Relaxed structures from a DFT study of an adlayer of CuCp on Al/Cu-terminated η2-CuAl(001) (axes b < c < a)

They can include metastable forms and reference structures, such as a clean host or a free molecule. Learned potentials proposed many of the starting structures, and made any amorphous part.

A slab (Al72C20Cu70H20), relaxed in rev-vdW-DF2 with the first 96 atoms held:
182
Lattice="12.7364 0 0 -3.9308 11.6078 0 0 0 30" pbc="T T F"
Al 2.988 1.012 6
Al 9.356 1.012 6
Cu 0.957 2.48 6.026
Cu 7.325 2.48 6.026
Al 1.677 4.881 6
Al 8.045 4.881 6
Cu -0.354 6.35 6.026
Cu 6.015 6.35 6.026
Al 0.367 8.75 6
Al 6.735 8.75 6
Cu -1.664 10.219 6.026
Cu 4.704 10.219 6.026
Al 0.236 0.08 6.053
Al 6.604 0.08 6.053
Al -1.074 3.949 6.053
Al 5.294 3.949 6.053
Al -2.385 7.819 6.053
Al 3.984 7.819 6.053
Cu 3.058 3.192 7.314
Cu 9.426 3.192 7.314
Cu 1.748 7.061 7.314
Cu 8.116 7.061 7.314
Cu 0.438 10.931 7.314
Cu 6.806 10.931 7.314
Cu 5.284 1.789 7.399
Cu 11.652 1.789 7.399
Cu 3.973 5.659 7.399
Cu 10.341 5.659 7.399
Cu 2.663 9.528 7.399
Cu 9.031 9.528 7.399
Al 0.909 2.464 8.638
Al 7.277 2.464 8.638
Al -0.401 6.334 8.638
Al 5.967 6.334 8.638
Al -1.711 10.203 8.638
Al 4.657 10.203 8.638
Al 3.487 1.181 8.86
Al 9.855 1.181 8.86
Al 2.177 5.05 8.86
Al 8.545 5.05 8.86
Al 0.866 8.919 8.86
Al 7.235 8.919 8.86
Al 4.754 3.767 9.083
Al 11.123 3.767 9.083
Al 3.444 7.636 9.083
Al 9.812 7.636 9.083
Al 2.134 11.505 9.083
Al 8.502 11.505 9.083
Cu 1.69 0.572 10.321
Cu 8.059 0.572 10.321
Cu 0.38 4.442 10.321
Cu 6.748 4.442 10.321
Cu -0.93 8.311 10.321
Cu 5.438 8.311 10.321
Cu 2.605 3.039 10.406
Cu 8.974 3.039 10.406
Cu 1.295 6.908 10.406
Cu 7.663 6.908 10.406
Cu -0.015 10.777 10.406
Cu 6.353 10.777 10.406
Al 3.986 1.35 11.72
Al 10.354 1.35 11.72
Al 0.37 2.282 11.668
Al 6.738 2.282 11.668
Cu 4.707 3.75 11.694
Cu 11.075 3.75 11.694
Al 2.676 5.219 11.72
Al 9.044 5.219 11.72
Al -0.941 6.151 11.668
Al 5.427 6.151 11.668
Cu 3.397 7.62 11.694
Cu 9.765 7.62 11.694
Al 1.366 9.088 11.72
Al 7.734 9.088 11.72
Al -2.251 10.02 11.668
Al 4.117 10.02 11.668
Cu 2.086 11.489 11.694
Cu 8.455 11.489 11.694
Cu 1.75 0.593 12.982
Cu 8.119 0.593 12.982
Cu 0.44 4.462 12.982
Cu 6.808 4.462 12.982
Cu -0.87 8.331 12.982
Cu 5.498 8.331 12.982
Cu 2.666 3.059 13.067
Cu 9.034 3.059 13.067
Cu 1.355 6.928 13.067
Cu 7.723 6.928 13.067
Cu 0.045 10.798 13.067
Cu 6.413 10.798 13.067
Al 4.659 3.734 14.305
Al 11.028 3.734 14.305
Al 3.349 7.604 14.305
Al 9.717 7.604 14.305
Al 2.039 11.473 14.305
Al 8.407 11.473 14.305
Al 5.92 6.303 14.541
Al 4.606 10.198 14.543
Al 7.224 2.433 14.554
Al 0.881 2.489 14.606
Al -0.42 6.319 14.595
Al -1.722 10.197 14.573
Al 8.502 5.02 14.729
Al 0.834 8.905 14.724
Al 7.159 8.912 14.744
Al 3.428 1.165 14.771
Al 9.806 1.163 14.776
Al 2.126 5.04 14.762
Cu 9.164 9.55 15.927
Cu 10.493 5.697 16.024
Cu 2.833 9.572 16.048
Cu 7.615 0.41 16.139
Cu 1.258 0.456 16.083
Cu 11.822 1.812 16.084
Cu 5.403 1.856 16.058
Cu 6.281 4.263 16.138
Cu 4.133 5.723 16.058
Cu 5.016 8.168 16.129
Cu -0.093 4.293 16.233
Cu -1.384 8.163 16.154
Al 10.353 3.501 17.12
Al 3.95 3.515 17.21
Cu 8.376 4.958 17.234
Al 9.094 7.299 17.221
Al 2.665 7.397 17.188
Cu 0.737 8.879 17.222
Al 1.448 11.289 17.246
Cu 9.756 1.1 17.307
Cu 3.309 1.169 17.336
Al 7.695 2.605 17.346
Cu 1.969 5.045 17.283
Cu 7.131 8.841 17.292
Al 5.152 10.315 17.331
Al 6.382 6.454 17.356
Al -1.212 10.347 17.372
Al 7.875 11.226 17.357
Al -0.142 6.498 17.572
Al 1.22 2.652 17.659
Cu 9.429 9.428 18.404
Cu 1.238 0.251 18.618
Cu 4.104 5.727 18.574
Cu 7.697 0.417 18.665
H -0.553 3.278 19.48
H 9.635 6.336 19.714
C -0.874 6.639 19.674
C 0.277 2.631 19.775
C -2.258 7.025 19.77
H 6.504 7.389 19.814
H -0.569 5.609 19.893
H 5.033 0.573 20.019
C 5.665 6.724 20.017
H 11.875 0.711 20.096
C 0.095 1.231 20.125
H 6.611 4.697 20.057
C -0.111 7.795 20.124
C -2.326 8.384 20.149
H 2.43 9.83 20.129
C 6.096 0.443 20.218
C 5.73 5.313 20.22
H 0.974 7.824 20.22
H 1.89 4.07 20.321
C 4.331 7.148 20.316
H 3.975 8.174 20.305
C 2.866 10.811 20.304
C 1.48 3.069 20.41
C -0.977 8.841 20.375
C 7.025 1.489 20.526
H 6.787 2.547 20.595
C 4.449 4.865 20.634
H 9.508 8.862 20.554
C 3.587 6.004 20.713
H -0.694 9.848 20.677
C 4.221 11.092 20.666
C 8.284 0.893 20.815
H 5.008 10.358 20.823
C 1.238 0.84 20.873
H 4.181 3.838 20.869
C 2.083 1.972 21.029
H 2.552 6.005 21.045
H 9.194 1.423 21.087
H -2.547 11.476 21.344
H 3.049 1.964 21.533

A slab (Al72C25Cu71H25), relaxed in rev-vdW-DF2 with the first 96 atoms held:
193
Lattice="12.7364 0 0 -3.9308 11.6078 0 0 0 30" pbc="T T F"
Al 2.988 1.012 6
Al 9.356 1.012 6
Cu 0.957 2.48 6.026
Cu 7.325 2.48 6.026
Al 1.677 4.881 6
Al 8.045 4.881 6
Cu -0.354 6.35 6.026
Cu 6.015 6.35 6.026
Al 0.367 8.75 6
Al 6.735 8.75 6
Cu -1.664 10.219 6.026
Cu 4.704 10.219 6.026
Al 0.236 0.08 6.053
Al 6.604 0.08 6.053
Al -1.074 3.949 6.053
Al 5.294 3.949 6.053
Al -2.385 7.819 6.053
Al 3.984 7.819 6.053
Cu 3.058 3.192 7.314
Cu 9.426 3.192 7.314
Cu 1.748 7.061 7.314
Cu 8.116 7.061 7.314
Cu 0.438 10.931 7.314
Cu 6.806 10.931 7.314
Cu 5.284 1.789 7.399
Cu 11.652 1.789 7.399
Cu 3.973 5.659 7.399
Cu 10.341 5.659 7.399
Cu 2.663 9.528 7.399
Cu 9.031 9.528 7.399
Al 0.909 2.464 8.638
Al 7.277 2.464 8.638
Al -0.401 6.334 8.638
Al 5.967 6.334 8.638
Al -1.711 10.203 8.638
Al 4.657 10.203 8.638
Al 3.487 1.181 8.86
Al 9.855 1.181 8.86
Al 2.177 5.05 8.86
Al 8.545 5.05 8.86
Al 0.866 8.919 8.86
Al 7.235 8.919 8.86
Al 4.754 3.767 9.083
Al 11.123 3.767 9.083
Al 3.444 7.636 9.083
Al 9.812 7.636 9.083
Al 2.134 11.505 9.083
Al 8.502 11.505 9.083
Cu 1.69 0.572 10.321
Cu 8.059 0.572 10.321
Cu 0.38 4.442 10.321
Cu 6.748 4.442 10.321
Cu -0.93 8.311 10.321
Cu 5.438 8.311 10.321
Cu 2.605 3.039 10.406
Cu 8.974 3.039 10.406
Cu 1.295 6.908 10.406
Cu 7.663 6.908 10.406
Cu -0.015 10.777 10.406
Cu 6.353 10.777 10.406
Al 3.986 1.35 11.72
Al 10.354 1.35 11.72
Al 0.37 2.282 11.668
Al 6.738 2.282 11.668
Cu 4.707 3.75 11.694
Cu 11.075 3.75 11.694
Al 2.676 5.219 11.72
Al 9.044 5.219 11.72
Al -0.941 6.151 11.668
Al 5.427 6.151 11.668
Cu 3.397 7.62 11.694
Cu 9.765 7.62 11.694
Al 1.366 9.088 11.72
Al 7.734 9.088 11.72
Al -2.251 10.02 11.668
Al 4.117 10.02 11.668
Cu 2.086 11.489 11.694
Cu 8.455 11.489 11.694
Cu 1.75 0.593 12.982
Cu 8.119 0.593 12.982
Cu 0.44 4.462 12.982
Cu 6.808 4.462 12.982
Cu -0.87 8.331 12.982
Cu 5.498 8.331 12.982
Cu 2.666 3.059 13.067
Cu 9.034 3.059 13.067
Cu 1.355 6.928 13.067
Cu 7.723 6.928 13.067
Cu 0.045 10.798 13.067
Cu 6.413 10.798 13.067
Al 4.659 3.734 14.305
Al 11.028 3.734 14.305
Al 3.349 7.604 14.305
Al 9.717 7.604 14.305
Al 2.039 11.473 14.305
Al 8.407 11.473 14.305
Al -1.827 10.164 14.487
Al 0.888 2.487 14.586
Al 7.251 2.452 14.609
Al -0.403 6.309 14.584
Al 5.963 6.348 14.606
Al 4.6 10.172 14.562
Al 3.443 1.13 14.741
Al 2.144 5.042 14.726
Al 0.824 8.941 14.719
Al 9.774 1.162 14.78
Al 8.494 5.005 14.759
Al 7.199 8.936 14.778
Cu 11.78 1.864 15.998
Cu 4.137 5.717 16.04
Cu 10.487 5.697 15.993
Cu 1.225 0.489 16.073
Cu 5.407 1.805 16.065
Cu -1.341 8.104 16.07
Cu 2.806 9.605 16.087
Cu 7.58 0.408 16.165
Cu -0.067 4.295 16.172
Cu 6.276 4.319 16.15
Cu 4.978 8.121 16.213
Cu 9.235 9.576 16.189
Al -1.02 10.431 17.02
Al 3.943 3.475 17.136
Al 8.976 7.267 17.134
Al 7.693 11.286 17.134
Cu 1.959 4.99 17.22
Al 2.672 7.382 17.204
Cu 0.742 8.812 17.211
Cu 3.294 1.171 17.267
Cu 9.698 1.255 17.299
Al 10.55 3.597 17.267
Cu 8.409 4.867 17.29
Cu 7.088 8.855 17.265
Al 5.099 10.325 17.346
Al 7.412 2.563 17.478
Al 1.526 11.328 17.54
Al 1.192 2.568 17.594
Al 6.344 6.433 17.635
Al -0.099 6.451 17.574
Cu -2.095 8.716 18.376
Cu -2.866 11.25 18.404
Cu 3.911 5.575 18.527
Cu 7.992 0.462 18.813
Cu 9.103 3.101 19.146
H 11.552 0.993 19.584
C -0.712 6.353 19.614
H 9.777 6.381 19.608
H 0.764 10.388 19.615
C 0.627 2.33 19.663
H 0.081 3.276 19.748
H -0.632 5.266 19.735
C -2.041 6.95 19.745
H 3.281 9.553 19.654
C 1.611 11.08 19.703
C -0.113 1.079 19.77
H 7.24 6.029 19.908
C 6.166 6.239 19.889
C 2.947 10.545 19.956
H 5.42 4.112 20.116
C 5.196 5.179 20.145
C 0.184 7.247 20.335
H 6.056 8.437 20.341
C 0.698 0.139 20.444
C 1.873 2.107 20.378
H 1.257 7.089 20.445
C 5.58 7.457 20.381
C -1.912 8.172 20.439
C 5.433 0.662 20.526
H 2.657 2.855 20.498
H 4.562 1.312 20.559
C 4.037 5.785 20.695
C 1.928 0.795 20.809
C 4.291 7.192 20.828
C -0.523 8.341 20.791
H -2.743 8.748 20.848
H -3.578 10.784 20.82
C 3.612 11.423 20.836
H 7.415 3.502 21.078
H 3.163 5.26 21.082
C 6.624 0.868 21.193
H 9.429 1.664 21.193
C 9.553 2.745 21.172
C 8.476 3.716 21.178
H 3.584 7.919 21.224
H 2.755 0.315 21.327
H -0.112 9.194 21.327
H 4.585 11.239 21.292
C 10.717 3.419 21.665
C 9.01 4.932 21.673
H 11.691 2.956 21.813
H 8.449 5.855 21.819
H 6.856 1.686 21.869
C 10.372 4.738 21.978
H -1.687 5.499 22.363

A slab (Al72C25Cu71H25), relaxed in rev-vdW-DF2 with the first 96 atoms held:
193
Lattice="12.7364 0 0 -3.9308 11.6078 0 0 0 30" pbc="T T F"
Al 2.988 1.012 6
Al 9.356 1.012 6
Cu 0.957 2.48 6.026
Cu 7.325 2.48 6.026
Al 1.677 4.881 6
Al 8.045 4.881 6
Cu -0.354 6.35 6.026
Cu 6.015 6.35 6.026
Al 0.367 8.75 6
Al 6.735 8.75 6
Cu -1.664 10.219 6.026
Cu 4.704 10.219 6.026
Al 0.236 0.08 6.053
Al 6.604 0.08 6.053
Al -1.074 3.949 6.053
Al 5.294 3.949 6.053
Al -2.385 7.819 6.053
Al 3.984 7.819 6.053
Cu 3.058 3.192 7.314
Cu 9.426 3.192 7.314
Cu 1.748 7.061 7.314
Cu 8.116 7.061 7.314
Cu 0.438 10.931 7.314
Cu 6.806 10.931 7.314
Cu 5.284 1.789 7.399
Cu 11.652 1.789 7.399
Cu 3.973 5.659 7.399
Cu 10.341 5.659 7.399
Cu 2.663 9.528 7.399
Cu 9.031 9.528 7.399
Al 0.909 2.464 8.638
Al 7.277 2.464 8.638
Al -0.401 6.334 8.638
Al 5.967 6.334 8.638
Al -1.711 10.203 8.638
Al 4.657 10.203 8.638
Al 3.487 1.181 8.86
Al 9.855 1.181 8.86
Al 2.177 5.05 8.86
Al 8.545 5.05 8.86
Al 0.866 8.919 8.86
Al 7.235 8.919 8.86
Al 4.754 3.767 9.083
Al 11.123 3.767 9.083
Al 3.444 7.636 9.083
Al 9.812 7.636 9.083
Al 2.134 11.505 9.083
Al 8.502 11.505 9.083
Cu 1.69 0.572 10.321
Cu 8.059 0.572 10.321
Cu 0.38 4.442 10.321
Cu 6.748 4.442 10.321
Cu -0.93 8.311 10.321
Cu 5.438 8.311 10.321
Cu 2.605 3.039 10.406
Cu 8.974 3.039 10.406
Cu 1.295 6.908 10.406
Cu 7.663 6.908 10.406
Cu -0.015 10.777 10.406
Cu 6.353 10.777 10.406
Al 3.986 1.35 11.72
Al 10.354 1.35 11.72
Al 0.37 2.282 11.668
Al 6.738 2.282 11.668
Cu 4.707 3.75 11.694
Cu 11.075 3.75 11.694
Al 2.676 5.219 11.72
Al 9.044 5.219 11.72
Al -0.941 6.151 11.668
Al 5.427 6.151 11.668
Cu 3.397 7.62 11.694
Cu 9.765 7.62 11.694
Al 1.366 9.088 11.72
Al 7.734 9.088 11.72
Al -2.251 10.02 11.668
Al 4.117 10.02 11.668
Cu 2.086 11.489 11.694
Cu 8.455 11.489 11.694
Cu 1.75 0.593 12.982
Cu 8.119 0.593 12.982
Cu 0.44 4.462 12.982
Cu 6.808 4.462 12.982
Cu -0.87 8.331 12.982
Cu 5.498 8.331 12.982
Cu 2.666 3.059 13.067
Cu 9.034 3.059 13.067
Cu 1.355 6.928 13.067
Cu 7.723 6.928 13.067
Cu 0.045 10.798 13.067
Cu 6.413 10.798 13.067
Al 4.659 3.734 14.305
Al 11.028 3.734 14.305
Al 3.349 7.604 14.305
Al 9.717 7.604 14.305
Al 2.039 11.473 14.305
Al 8.407 11.473 14.305
Al 7.234 2.463 14.522
Al 5.919 6.314 14.537
Al -1.78 10.173 14.537
Al 4.601 10.181 14.524
Al 0.894 2.437 14.562
Al -0.436 6.325 14.568
Al 3.454 1.133 14.743
Al 0.814 8.925 14.729
Al 9.822 1.143 14.777
Al 2.119 5.048 14.767
Al 8.483 5.042 14.759
Al 7.181 8.922 14.772
Cu 5.463 1.847 16.026
Cu 11.821 1.85 16.029
Cu 4.108 5.741 16.035
Cu 10.467 5.744 16.035
Cu 7.648 0.434 16.061
Cu -0.003 4.265 16.086
Cu 6.323 4.3 16.148
Cu 4.978 8.16 16.103
Cu 9.197 9.534 16.086
Cu 2.826 9.552 16.069
Cu 1.255 0.434 16.152
Cu -1.407 8.136 16.153
Al 4.013 3.483 17.219
Cu 0.699 8.886 17.21
Al 1.432 11.225 17.174
Al 7.841 11.262 17.167
Cu 3.36 1.099 17.255
Cu 9.75 1.09 17.337
Al 7.738 2.585 17.328
Al 10.462 3.493 17.284
Cu 2.088 4.992 17.331
Cu 8.436 4.992 17.293
Al 0.11 6.506 17.33
Al 6.463 6.512 17.274
Cu 7.036 8.931 17.279
Al -1.294 10.333 17.299
Al 4.941 10.326 17.321
Al 2.75 7.487 17.52
Al 9.072 7.472 17.537
Al 1.344 2.529 17.564
Cu 5.471 1.779 18.531
Cu 4.334 5.656 18.459
Cu 10.697 5.685 18.491
Cu 0.031 4.359 18.619
H -0.132 1.267 19.056
Cu 6.425 10.872 19.168
H 3.048 9.019 19.519
C 0.422 2.056 19.574
H 5.381 7.786 19.682
C 3.141 7.941 19.673
H 8.952 8.785 19.695
H 8.213 2.101 19.831
C 9.253 7.741 19.779
C 4.43 7.298 19.878
H -1.244 7.982 19.865
C 7.141 2.026 20.005
H 6.484 4.163 20.039
C -2.112 7.34 20.008
H 2.336 1.047 20.131
C 6.238 3.116 20.198
H 11.327 3.232 20.189
C 6.426 0.812 20.284
C -0.325 3.118 20.26
H 7.342 6.659 20.297
C 8.43 6.691 20.325
H 2.918 11.418 20.274
C 1.577 1.786 20.379
C 2.178 7.155 20.403
H 1.112 7.372 20.461
C 5.099 1.164 20.65
C 4.978 2.585 20.584
C 4.209 6.112 20.619
C 10.614 6.067 20.627
H 4.074 3.158 20.767
C 9.246 5.674 20.804
H 4.317 0.463 20.93
C 2.811 6.044 20.935
H 6.964 8.569 20.934
H 8.8 10.564 20.897
H 4.984 5.474 21.042
H -1.25 5.561 21.032
C 6.75 9.63 20.965
C 7.72 10.677 20.952
C 10.958 0.3 21.141
C 5.466 10.221 21.136
H 11.419 1.276 21.234
H 8.912 4.728 21.229
H 4.527 9.682 21.226
C 9.577 0.019 21.257
H 8.797 0.746 21.45
C 0.425 3.471 21.403
C 1.585 2.667 21.46
H 2.33 5.228 21.464
H 0.137 4.213 22.148
H 2.354 2.728 22.229

A slab (Al72C25Cu71H25), relaxed in rev-vdW-DF2 with the first 96 atoms held:
193
Lattice="12.7364 0 0 -3.9308 11.6078 0 0 0 30" pbc="T T F"
Al 2.988 1.012 6
Al 9.356 1.012 6
Cu 0.957 2.48 6.026
Cu 7.325 2.48 6.026
Al 1.677 4.881 6
Al 8.045 4.881 6
Cu -0.354 6.35 6.026
Cu 6.015 6.35 6.026
Al 0.367 8.75 6
Al 6.735 8.75 6
Cu -1.664 10.219 6.026
Cu 4.704 10.219 6.026
Al 0.236 0.08 6.053
Al 6.604 0.08 6.053
Al -1.074 3.949 6.053
Al 5.294 3.949 6.053
Al -2.385 7.819 6.053
Al 3.984 7.819 6.053
Cu 3.058 3.192 7.314
Cu 9.426 3.192 7.314
Cu 1.748 7.061 7.314
Cu 8.116 7.061 7.314
Cu 0.438 10.931 7.314
Cu 6.806 10.931 7.314
Cu 5.284 1.789 7.399
Cu 11.652 1.789 7.399
Cu 3.973 5.659 7.399
Cu 10.341 5.659 7.399
Cu 2.663 9.528 7.399
Cu 9.031 9.528 7.399
Al 0.909 2.464 8.638
Al 7.277 2.464 8.638
Al -0.401 6.334 8.638
Al 5.967 6.334 8.638
Al -1.711 10.203 8.638
Al 4.657 10.203 8.638
Al 3.487 1.181 8.86
Al 9.855 1.181 8.86
Al 2.177 5.05 8.86
Al 8.545 5.05 8.86
Al 0.866 8.919 8.86
Al 7.235 8.919 8.86
Al 4.754 3.767 9.083
Al 11.123 3.767 9.083
Al 3.444 7.636 9.083
Al 9.812 7.636 9.083
Al 2.134 11.505 9.083
Al 8.502 11.505 9.083
Cu 1.69 0.572 10.321
Cu 8.059 0.572 10.321
Cu 0.38 4.442 10.321
Cu 6.748 4.442 10.321
Cu -0.93 8.311 10.321
Cu 5.438 8.311 10.321
Cu 2.605 3.039 10.406
Cu 8.974 3.039 10.406
Cu 1.295 6.908 10.406
Cu 7.663 6.908 10.406
Cu -0.015 10.777 10.406
Cu 6.353 10.777 10.406
Al 3.986 1.35 11.72
Al 10.354 1.35 11.72
Al 0.37 2.282 11.668
Al 6.738 2.282 11.668
Cu 4.707 3.75 11.694
Cu 11.075 3.75 11.694
Al 2.676 5.219 11.72
Al 9.044 5.219 11.72
Al -0.941 6.151 11.668
Al 5.427 6.151 11.668
Cu 3.397 7.62 11.694
Cu 9.765 7.62 11.694
Al 1.366 9.088 11.72
Al 7.734 9.088 11.72
Al -2.251 10.02 11.668
Al 4.117 10.02 11.668
Cu 2.086 11.489 11.694
Cu 8.455 11.489 11.694
Cu 1.75 0.593 12.982
Cu 8.119 0.593 12.982
Cu 0.44 4.462 12.982
Cu 6.808 4.462 12.982
Cu -0.87 8.331 12.982
Cu 5.498 8.331 12.982
Cu 2.666 3.059 13.067
Cu 9.034 3.059 13.067
Cu 1.355 6.928 13.067
Cu 7.723 6.928 13.067
Cu 0.045 10.798 13.067
Cu 6.413 10.798 13.067
Al 4.659 3.734 14.305
Al 11.028 3.734 14.305
Al 3.349 7.604 14.305
Al 9.717 7.604 14.305
Al 2.039 11.473 14.305
Al 8.407 11.473 14.305
Al -1.83 10.164 14.483
Al 0.891 2.484 14.587
Al 7.252 2.452 14.609
Al -0.402 6.303 14.581
Al 5.964 6.347 14.606
Al 4.599 10.17 14.564
Al 3.444 1.129 14.74
Al 2.145 5.04 14.727
Al 0.823 8.94 14.723
Al 9.772 1.162 14.78
Al 8.495 5.007 14.76
Al 7.201 8.934 14.778
Cu 11.779 1.861 15.994
Cu 4.138 5.714 16.04
Cu 10.488 5.698 15.995
Cu 1.225 0.483 16.081
Cu 5.41 1.805 16.063
Cu 6.28 4.32 16.15
Cu -1.335 8.1 16.054
Cu 2.802 9.601 16.091
Cu 7.579 0.405 16.165
Cu -0.066 4.29 16.171
Cu 4.977 8.117 16.214
Cu 9.24 9.571 16.194
Al -1.012 10.431 17.008
Al 3.946 3.472 17.136
Al 7.682 11.282 17.12
Cu 1.962 4.978 17.222
Al 8.997 7.277 17.159
Al 2.671 7.375 17.205
Cu 0.739 8.803 17.224
Cu 3.298 1.169 17.262
Cu 9.694 1.252 17.299
Al 10.547 3.592 17.261
Cu 8.414 4.872 17.293
Cu 7.091 8.85 17.263
Al 5.097 10.319 17.348
Al 7.413 2.563 17.478
Al 1.527 11.329 17.545
Al 1.188 2.555 17.594
Al -0.097 6.439 17.574
Al 6.354 6.434 17.634
Cu -1.974 8.668 18.384
Cu -2.898 11.158 18.388
Cu 3.919 5.568 18.527
Cu 7.984 0.455 18.811
Cu 9.107 3.091 19.146
H 11.536 0.954 19.578
C -0.708 6.276 19.616
H 9.786 6.418 19.644
H 3.265 9.543 19.647
H 0.75 10.387 19.618
C 0.629 2.265 19.659
H -0.679 5.183 19.693
C 1.6 11.075 19.711
C -0.127 1.024 19.759
H 0.097 3.216 19.77
C -2.003 6.939 19.767
H 7.253 6.034 19.908
C 6.178 6.234 19.889
C 2.936 10.535 19.954
H 5.451 4.099 20.102
C 5.217 5.163 20.139
C 0.24 7.106 20.34
H 6.045 8.428 20.348
C 0.674 0.064 20.416
C 1.88 2.014 20.36
H 1.304 6.89 20.434
C 5.579 7.444 20.384
C 5.429 0.652 20.541
H 2.674 2.75 20.483
C -1.799 8.147 20.472
H 4.558 1.3 20.587
C 4.052 5.755 20.69
C 1.919 0.696 20.775
C 4.292 7.165 20.828
C -0.402 8.235 20.812
H -3.618 10.713 20.789
C 3.607 11.408 20.834
H -2.59 8.772 20.886
H 7.426 3.478 21.079
H 3.186 5.218 21.077
C 6.623 0.852 21.202
H 9.436 1.635 21.183
C 9.562 2.716 21.171
C 8.487 3.69 21.177
H 3.577 7.884 21.224
H 2.745 0.197 21.277
H 0.063 9.06 21.349
H 4.583 11.219 21.285
C 10.726 3.384 21.667
C 9.024 4.904 21.676
H 11.698 2.918 21.816
H 8.465 5.827 21.825
H 6.86 1.665 21.883
C 10.384 4.704 21.983
H -1.672 5.462 22.371
